Computed values

With PBEsol on rescaled r2SCAN geometries (VASP), we obtain for Tl on Ge's site at the extrinsic stacking fault on (111) in Ge in Fd-3m (charge -1, relative to its site in the bulk) (remark: not checked against measurements) a relative energy of the site with local cubic stacking at a distance of 1.2 Å from the middle of the fault of 0.020 eV, an E$_{seg}$ (hexagonal stacking, 2.0 Å from the fault midplane) of -0.019 eV and an E$_{seg}$ (hexagonal stacking, 4.5 Å from the fault midplane) of -0.024 eV.

Calculations on Ge on Si's site at the triple Shockley stacking fault (5,3) on (0001) in SiC in P63mc (4H polytype, Zhdanov numbers counted towards the Si face, charge 0, relative to its hexagonal site in the bulk) with HSE06 on r2SCAN geometries (VASP) (remark: not checked against measurements) yield an E$_{site}$ (cubic stacking, 0.9 Å from the fault midplane toward the anion face) of 0.020 eV and a site energy ΔE in a hexagonal (h) stacking environment, 1.6 Å from the centre of the planar defect towards the cation-terminated face of 0.000 eV.

Calculations on Sb vacancy at the (110) antiphase boundary in GaSb in No. 216 (charge +1, relative to its site in the bulk) with r2SCAN (VASP) (remark: not checked against measurements) yield a site energy at 1.2 Å from the fault center with 3 Ga and 1 Sb neighbors of -0.740 eV, a segregation energy at a site with 4 gallium neighbours, 3.2 Å from the fault centre of -0.030 eV and a segregation energy at a site with 4 gallium neighbours, 5.4 Å from the fault centre of -0.016 eV.

With RPBE on rescaled r2SCAN geometries (VASP), we obtain for Ga substituting for Sc at the (111) coherent twin boundary in Al$_3$Sc in No. 221 (a mirror twin, relative to its site in the bulk) (remark: not checked against measurements) a segregation energy at a site with 12 aluminum neighbours, 0.0 Å from the fault centre of -0.092 eV and a segregation energy at a site with 12 aluminum neighbours, 2.3 Å from the fault centre of -0.159 eV.

Calculations on Pd on Ag's site at the intrinsic stacking fault on (111) in Ag in Fm-3m (relative to its site in the bulk) with r2SCAN (VASP) (remark: not checked against measurements) yield an E$_{seg}$ (hexagonal stacking, 1.2 Å from the fault midplane) of 0.020 eV, a relative energy of the site with local cubic stacking at a distance of 3.6 Å from the middle of the fault of 0.006 eV, a relative energy of the site with local cubic stacking at a distance of 5.9 Å from the middle of the fault of -0.001 eV and a relative energy of the site with local cubic stacking at a distance of 10.7 Å from the middle of the fault of 0.000 eV.

With r2SCAN (VASP), we obtain for interstitial F at the coherent twin boundary on (111) in Al in Fm-3m (relative to its lowest site in the bulk) (remark: not checked against measurements) a segregation energy at a site with 3 aluminum neighbours, 0.0 Å from the fault centre of 0.169 eV, a segregation energy at a site with 4 aluminum neighbours, 1.7 Å from the fault centre of -0.024 eV, a segregation energy at a site with 4 aluminum neighbours, 2.9 Å from the fault centre of -0.012 eV and a segregation energy at a site with 4 aluminum neighbours, 4.1 Å from the fault centre of -0.018 eV.

Calculations on Bi substituting for Si at an intrinsic stacking fault (ISF) on (111) in Si in No. 227 (charge +1, relative to its site in the bulk) with r2SCAN (VASP) (remark: not checked against measurements) yield an E$_{seg}$ (hexagonal stacking, 0.4 Å from the fault midplane) of -0.069 eV, an E$_{seg}$ (hexagonal stacking, 2.8 Å from the fault midplane) of -0.061 eV, a relative energy of the site with local cubic stacking at a distance of 3.6 Å from the middle of the fault of -0.005 eV, a relative energy of the site with local cubic stacking at a distance of 5.9 Å from the middle of the fault of 0.004 eV and a relative energy of the site with local cubic stacking at a distance of 9.8 Å from the middle of the fault of 0.000 eV.

With HSE06 on r2SCAN geometries (VASP), we obtain for O substituting for As at an intrinsic stacking fault (ISF) on (111) in GaAs in No. 216 (charge +1, relative to its site in the bulk on the polar fault's lower-energy side) (remark: not checked against measurements; uncertain by about 0.005 eV from the potential step across the fault) an E$_{site}$ (hexagonal stacking, 0.4 Å from the fault midplane toward the anion face) of -0.038 eV and a site energy ΔE in a hexagonal (h) stacking environment, 2.9 Å from the centre of the planar defect towards the cation-terminated face of -0.040 eV.